Calculated properties

Within DFT-r2SCAN, an H atom (neighbours In at 1.82 Å (which has 5 O), In at 2.16 Å (4 O); nearest O at 2.61 and 2.81 Å) at an O vacancy holding one H (charge -1; as H on metal; the missing O was bonded to 2 In and 1 Ga; nearest metals In at 1.9 Å, In at 2.5 Å, Ga at 3.1 Å, Ga at 3.7 Å and Ga at 3.8 Å) in a-InGaZnO$_{4}$ (remark: such values missed their lab check, which had only other elements; a learned potential made the glass; it may ionize in a larger cell; metals trap two of the electrons, and in HSE06 such forms are almost never as stable as charge +1) is found to have a quadrupole coupling C_Q of ²H of 0.059 MHz and a field-gradient asymmetry η of 0.13.
Within r2SCAN ΔSCF on r2SCAN+rVV10 geometries, an O atom (in a molecule with no bond to the surface; bonded to C; accepting 2 H bonds from O) of intact adsorbed acetylacetone (enol) on α-cristobalite SiO2(101) with 4.9 single silanols per nm² (coverage 0.61 per nm²) (remark: not checked against measurements) is found to have a core-level O 1s binding-energy shift (relative to O bonded to C in gaseous Hacac) of 0.62 eV, an initial-state part of the O 1s shift (relative to O bonded to C in gaseous Hacac) of 1.35 eV and a final-state (screening) part of the O 1s shift (relative to O bonded to C in gaseous Hacac) of -0.73 eV.